Calculated properties

formula; space group; case; theory; remark; volume [Å³ per atom]
inverse perovskite Ti3InN; -; biaxially strained by -1% in the (001) plane; SOGGA; -; 14
orthorhombic ordered Si0.5Ge0.4Sn0.1; Imm2; +1.2% strain applied along the [001] axis; PET-OMat-S (machine-learned potential); -; 23
rhombohedral Ru3IrCo3; R3m; -; r2SCAN meta-GGA; doubtful; 13
SrIr2Si2; I4/mmm; +3% uniaxial strain along [100]; DFT (PBEsol); -; 18
In2Al2PAs3; Cmm2; -1.5% biaxial strain in the (001) plane; mBEEF; -; 24
tetragonal TiMo2Cu; P4mm; -; PET-MAD-S 1.6 (machine-learned potential); -; 15
tetragonal Mn2CoInN; P4/mmm; biaxially strained by +2% in the (001) plane; PET-OMat-S (machine-learned potential); -; 12
In4GeO4; Cmc21; -; r2SCAN meta-GGA; -; 22
rhombohedral Ga3AlNSb3; R3m; -; DFT (PBEsol); -; 24
tetragonal PtPd2Ga; P4/mmm; -; rMS-RPBEl; -; 15
tetragonal Ga2Al2NAs3; P-4m2; -; r2SCAN meta-GGA; -; 19
hexagonal ZnPbTi4N2; P-6m2; biaxially strained by +0.8% in the (0001) plane; HSE06 hybrid DFT; -; 14